Simulation summary

formula & space group & theory & result \\
\hline
In3AlAs4 & P-43m & r²SCAN+rVV10 & stiffness coefficient c$_{11}$ 91.9 GPa; stiffness coefficient c$_{12}$ 50.5 GPa; stiffness coefficient c$_{44}$ 42.3 GPa \\
RaMnP2O7 & P-1 & r²SCAN+U & stiffness coefficient c$_{11}$ 157 GPa; stiffness coefficient c$_{12}$ 37.6 GPa; stiffness coefficient c$_{13}$ 45.6 GPa; stiffness coefficient c$_{22}$ 59.8 GPa; stiffness coefficient c$_{23}$ 28.1 GPa; stiffness coefficient c$_{33}$ 128 GPa \\
KInTe$_{2}$ & I4/mcm & r²SCAN+rVV10 & stiffness coefficient c$_{11}$ 35.7 GPa; stiffness coefficient c$_{12}$ 13.5 GPa; stiffness coefficient c$_{13}$ 9.8 GPa; stiffness coefficient c$_{33}$ 60.9 GPa; stiffness coefficient c$_{44}$ 12.8 GPa; stiffness coefficient c$_{66}$ 13.3 GPa \\
LiMnPO$_{4}$ & Cmcm & r²SCAN+U & stiffness coefficient c$_{44}$ 53.5 GPa; stiffness coefficient c$_{55}$ 49.3 GPa; stiffness coefficient c$_{66}$ 39.5 GPa \\
Bi$_{2}$CuTiO$_{6}$ & P2$_{1}$/c & DFT-r2SCAN & stiffness coefficient c$_{11}$ 243 GPa; stiffness coefficient c$_{12}$ 115 GPa; stiffness coefficient c$_{13}$ 91.8 GPa; stiffness coefficient c$_{22}$ 254 GPa; stiffness coefficient c$_{23}$ 91.9 GPa; stiffness coefficient c$_{33}$ 115 GPa \\
C16H8S4Se4 & P-1 & r²SCAN+rVV10 & stiffness coefficient c$_{45}$ 1.1 GPa; stiffness coefficient c$_{46}$ -0.2 GPa; stiffness coefficient c$_{56}$ -0.6 GPa \\
CoNiSi & Pnma & DFT-r2SCAN & stiffness coefficient c$_{11}$ 276 GPa; stiffness coefficient c$_{12}$ 156 GPa; stiffness coefficient c$_{13}$ 152 GPa; stiffness coefficient c$_{22}$ 355 GPa; stiffness coefficient c$_{23}$ 148 GPa; stiffness coefficient c$_{33}$ 356 GPa \\
Sr$_{2}$Rh$_{2}$Si & C2/c & DFT-r2SCAN & stiffness coefficient c$_{11}$ 72.0 GPa; stiffness coefficient c$_{12}$ 41.6 GPa; stiffness coefficient c$_{13}$ 46.6 GPa; stiffness coefficient c$_{22}$ 90.8 GPa; stiffness coefficient c$_{23}$ 46.3 GPa; stiffness coefficient c$_{33}$ 122 GPa \\
BaIr2As2 & I4/mmm & DFT-r2SCAN & stiffness coefficient c$_{11}$ 200 GPa; stiffness coefficient c$_{12}$ 83.7 GPa; stiffness coefficient c$_{13}$ 57.3 GPa; stiffness coefficient c$_{33}$ 112 GPa; stiffness coefficient c$_{44}$ 30.0 GPa; stiffness coefficient c$_{66}$ 91.5 GPa \\
SrPtAl$_{4}$ & Cmcm & DFT-r2SCAN & stiffness coefficient c$_{44}$ 50.1 GPa; stiffness coefficient c$_{55}$ 69.2 GPa; stiffness coefficient c$_{66}$ 54.0 GPa \\
Ti3Cu2In3 & P-62m & DFT-r2SCAN & stiffness coefficient c$_{11}$ 197 GPa; stiffness coefficient c$_{12}$ 65.6 GPa; stiffness coefficient c$_{13}$ 80.8 GPa; stiffness coefficient c$_{33}$ 154 GPa; stiffness coefficient c$_{44}$ 80.8 GPa \\
Ba$_{4}$IrCuZn$_{2}$ & P-6m2 & r²SCAN+rVV10 & stiffness coefficient c$_{11}$ 44.8 GPa; stiffness coefficient c$_{12}$ 25.7 GPa; stiffness coefficient c$_{13}$ 7.7 GPa; stiffness coefficient c$_{33}$ 23.6 GPa; stiffness coefficient c$_{44}$ 2.2 GPa \\
YAu & Cmcm & DFT-r2SCAN & stiffness coefficient c$_{44}$ 32.1 GPa; stiffness coefficient c$_{55}$ 47.6 GPa; stiffness coefficient c$_{66}$ 2.2 GPa \\
BaHf(AsO$_{4}$)$_{2}$ & C2/m & DFT-r2SCAN & stiffness coefficient c$_{11}$ 65.6 GPa; stiffness coefficient c$_{12}$ 41.0 GPa; stiffness coefficient c$_{13}$ 22.1 GPa; stiffness coefficient c$_{22}$ 172 GPa; stiffness coefficient c$_{23}$ 49.9 GPa; stiffness coefficient c$_{33}$ 102 GPa \\
RbAuI$_{6}$ & P-1 & r²SCAN+rVV10 & stiffness coefficient c$_{11}$ 19.1 GPa; stiffness coefficient c$_{12}$ 8.7 GPa; stiffness coefficient c$_{13}$ 11.6 GPa; stiffness coefficient c$_{22}$ 16.0 GPa; stiffness coefficient c$_{23}$ 8.7 GPa; stiffness coefficient c$_{33}$ 13.5 GPa \\
Mn$_{2}$Pd$_{9}$Ag & P4/mmm & DFT-r2SCAN & stiffness coefficient c$_{11}$ 200 GPa; stiffness coefficient c$_{12}$ 143 GPa; stiffness coefficient c$_{13}$ 140 GPa; stiffness coefficient c$_{33}$ 203 GPa; stiffness coefficient c$_{44}$ 76.3 GPa; stiffness coefficient c$_{66}$ 76.9 GPa \\
MgFe$_{2}$PdO$_{6}$ & R3 & r²SCAN+U & stiffness coefficient c$_{15}$ 12.1 GPa \\
ZrAgGa$_{2}$ & P4/mmm & DFT-r2SCAN & stiffness coefficient c$_{11}$ 167 GPa; stiffness coefficient c$_{12}$ 89.3 GPa; stiffness coefficient c$_{13}$ 82.0 GPa; stiffness coefficient c$_{33}$ 179 GPa; stiffness coefficient c$_{44}$ 65.3 GPa; stiffness coefficient c$_{66}$ 68.0 GPa \\
Zr$_{2}$IrPt & Pmc2$_{1}$ & DFT-r2SCAN & stiffness coefficient c$_{11}$ 274 GPa; stiffness coefficient c$_{12}$ 165 GPa; stiffness coefficient c$_{13}$ 157 GPa; stiffness coefficient c$_{22}$ 246 GPa; stiffness coefficient c$_{23}$ 152 GPa; stiffness coefficient c$_{33}$ 180 GPa \\
Y$_{2}$Ni$_{2}$Ag$_{3}$ & Cmmm & DFT-r2SCAN & stiffness coefficient c$_{11}$ 117 GPa; stiffness coefficient c$_{12}$ 69.5 GPa; stiffness coefficient c$_{13}$ 77.0 GPa; stiffness coefficient c$_{22}$ 161 GPa; stiffness coefficient c$_{23}$ 62.4 GPa; stiffness coefficient c$_{33}$ 104 GPa \\
Ti$_{6}$C$_{5}$ & C2/m & DFT-r2SCAN & stiffness coefficient c$_{44}$ 173 GPa; stiffness coefficient c$_{55}$ 176 GPa; stiffness coefficient c$_{66}$ 169 GPa; stiffness coefficient c$_{15}$ -5.6 GPa; stiffness coefficient c$_{25}$ 11.7 GPa; stiffness coefficient c$_{35}$ 1.7 GPa \\
Sc$_{6}$SbSe$_{3}$ & P2$_{1}$/m & DFT-r2SCAN & stiffness coefficient c$_{11}$ 90.4 GPa; stiffness coefficient c$_{12}$ 45.1 GPa; stiffness coefficient c$_{13}$ 53.6 GPa; stiffness coefficient c$_{22}$ 130 GPa; stiffness coefficient c$_{23}$ 50.0 GPa; stiffness coefficient c$_{33}$ 130 GPa \\
Ca$_{4}$Mn$_{3}$SbO$_{12}$ & P-1 & r²SCAN+U & stiffness coefficient c$_{24}$ 0.2 GPa; stiffness coefficient c$_{25}$ -1.1 GPa; stiffness coefficient c$_{26}$ -3.4 GPa; stiffness coefficient c$_{34}$ 5.4 GPa; stiffness coefficient c$_{35}$ 3.3 GPa; stiffness coefficient c$_{36}$ 2.1 GPa \\
La4AuZn3 & P4/mmm & DFT-r2SCAN & stiffness coefficient c$_{11}$ 81.6 GPa; stiffness coefficient c$_{12}$ 41.7 GPa; stiffness coefficient c$_{13}$ 41.3 GPa; stiffness coefficient c$_{33}$ 75.9 GPa; stiffness coefficient c$_{44}$ 30.4 GPa; stiffness coefficient c$_{66}$ 33.7 GPa \\
C$_{3}$H$_{10}$Br$_{3}$HgN & P2$_{1}$/c & r²SCAN+rVV10 & stiffness coefficient c$_{11}$ 14.6 GPa; stiffness coefficient c$_{12}$ 10.7 GPa; stiffness coefficient c$_{13}$ 8.1 GPa; stiffness coefficient c$_{22}$ 17.3 GPa; stiffness coefficient c$_{23}$ 8.0 GPa; stiffness coefficient c$_{33}$ 18.8 GPa \\
WMo$_{3}$Se$_{2}$S$_{6}$ & P-6m2 & r²SCAN+rVV10 & stiffness coefficient c$_{11}$ 226 GPa; stiffness coefficient c$_{12}$ 55.7 GPa; stiffness coefficient c$_{13}$ 10.6 GPa; stiffness coefficient c$_{33}$ 49.1 GPa; stiffness coefficient c$_{44}$ 15.6 GPa \\
TiCrMn & Imma & DFT-r2SCAN & stiffness coefficient c$_{11}$ 263 GPa; stiffness coefficient c$_{12}$ 65.9 GPa; stiffness coefficient c$_{13}$ 120 GPa; stiffness coefficient c$_{22}$ 280 GPa; stiffness coefficient c$_{23}$ 59.3 GPa; stiffness coefficient c$_{33}$ 234 GPa \\
RhPdAuSn & Pmmm & DFT-r2SCAN & stiffness coefficient c$_{44}$ 59.5 GPa; stiffness coefficient c$_{55}$ 74.5 GPa; stiffness coefficient c$_{66}$ 83.4 GPa \\
Mn$_{2}$ZnC & P6$_{3}$/mmc & DFT-r2SCAN & stiffness coefficient c$_{11}$ 286 GPa; stiffness coefficient c$_{12}$ 73.4 GPa; stiffness coefficient c$_{13}$ 70.6 GPa; stiffness coefficient c$_{33}$ 266 GPa; stiffness coefficient c$_{44}$ 89.3 GPa \\
C$_{16}$H$_{11}$AgF$_{2}$N$_{3}$O$_{2}$P & P-1 & r²SCAN+rVV10 & stiffness coefficient c$_{11}$ 18.0 GPa; stiffness coefficient c$_{12}$ 6.4 GPa; stiffness coefficient c$_{13}$ 30.9 GPa; stiffness coefficient c$_{22}$ 23.0 GPa; stiffness coefficient c$_{23}$ 19.5 GPa; stiffness coefficient c$_{33}$ 134 GPa \\
AgB$_{2}$AsO$_{6}$ & C2/c & r²SCAN+rVV10 & stiffness coefficient c$_{44}$ 32.8 GPa; stiffness coefficient c$_{55}$ 28.7 GPa; stiffness coefficient c$_{66}$ 15.2 GPa; stiffness coefficient c$_{15}$ -0.4 GPa; stiffness coefficient c$_{25}$ 3.6 GPa; stiffness coefficient c$_{35}$ -19.2 GPa \\
Ni$_{2}$CrV$_{3}$(PO$_{4}$)$_{6}$ & P1 & r²SCAN+U & stiffness coefficient c$_{24}$ -4.0 GPa; stiffness coefficient c$_{25}$ -2.3 GPa; stiffness coefficient c$_{26}$ -17.1 GPa; stiffness coefficient c$_{34}$ -13.1 GPa; stiffness coefficient c$_{35}$ -19.7 GPa; stiffness coefficient c$_{36}$ -4.2 GPa \\